{"formula": "hydroxylated low-quartz SiO₂(0001) with 9.7 geminal Si-OH per nm²", "case": "etch step (*O)2Si(OH)2 + HF(g) + H2O(g) → (*O)2SiF(OH) + H2O(g) + H2O(g) (HF replacing OH, with H2O as the proton's relay), surface unit cell of 1.44 nm²", "xc": "HSE06-D3(BJ)//r2SCAN+rVV10", "remark": "r2SCAN+rVV10 missed its lab check on barriers", "intrinsic activation energy (relative to the adsorbed reactant) [eV]": 0.81, "ΔE_TS (relative to the separated reactants) [eV]": -0.20, "energy barrier of the back reaction from the adsorbed products [eV]": 0.95, "effective barrier including desorption, defined as the largest rise from any state to a later state [eV]": 1.09}
{"formula": "Si(001)-(2×1):H surface with SB steps of the rebonded type, bare only at the reaction site", "case": "reaction NH3(g) → NH2* + H* (dissociative adsorption) at the two atoms of the upper terrace's last dimer (bare Si and bare Si), surface cell area 4.73 nm²", "xc": "r2SCAN+rVV10", "remark": "this method missed its lab check on barriers", "activation barrier from the adsorbed state [eV]": 0.72, "energy of the transition state above the separated reactants [eV]": -0.52, "reverse barrier height E_b,rev [eV]": 1.80}